Computed values

HSE06 hybrid DFT predicts that CoPSe(100) surface (Pbca) (PSe termination above Co, from the bulk band edges) has a CBM depth below vacuum of 4.3 eV.